Calculations on delafossite CoPdO2 (space group R-3m) with PBEsol+DMFT yield a largest long-lived d-shell local moment in the paramagnetic state of 0.047 μ_B, a max. instantaneous d moment of 1.030 μ_B and a quasiparticle mass enhancement 1/Z of 1.220.
With PET-MAD-S 1.6 (machine-learned potential), we obtain for SnC (space group R3m) a volume per atom of 16.1 Å³/atom.
Calculations on RbCrS2 (space group R3m) with rVV10+U yield a highest spin magnetic moment among all atomic sites of 3.191 μ_B.
Calculations on KCoO$_2$ (space group P4/nmm, tetragonal) with r2SCAN meta-GGA (remark: not the ground state) yield a calculated VBM–CBM gap of 0.94 eV.
With r2SCAN+rVV10, we obtain for AlSiTe$_3$ (space group C2/m, monoclinic) a volume per atom of 29.2 Å³/atom.
With DFT (PBEsol), we obtain for Zr2Ti4CuAgN2 (space group I4/mmm) (remark: doubtful: the cell and its end members may not have kept one structure) a mixing energy relative to ZrTi$_2$AgN and ZrTi$_2$CuN in the P4/mmm structure of 4.063 meV per atom.
Calculations on PbCu$_2$SiSe$_2$Te$_2$ (space group C2, monoclinic) with HSE06 hybrid DFT yield a ΔH$_f$ of -0.30 eV atom⁻¹.
With rVV10, we obtain for TiTe2 (space group P63mc) (+1.5% biaxial strain in the (0001) plane) a lowest optical phonon frequency at Γ (imaginary shown as negative) of 19.62 cm⁻¹.
With SevenNet-l3i5 (machine-learned potential), we obtain for CaTiF$_6$ (space group Fm$\bar{3}$m, cubic) (uniaxial ε_[110] = +2%, ε$_⊥$ = 0) a strain energy of 1.974 meV per atom and an axial stress under uniaxial loading (tensile positive) of 1.714 GPa.
With HSE06 hybrid DFT, we obtain for LiYS$_2$ (space group P4/mmm, tetragonal) a calculated VBM–CBM gap of 1.25 eV.
Calculations on SrAuCuGe$_2$ (space group I$\bar{4}$m2, tetragonal) with HSE06 hybrid DFT yield a volume per atom of 20.1 Å³/atom.
With mBJ, we obtain for BaMg$_2$As$_2$ (space group Fddd, orthorhombic) a calculated VBM–CBM gap of 1.47 eV.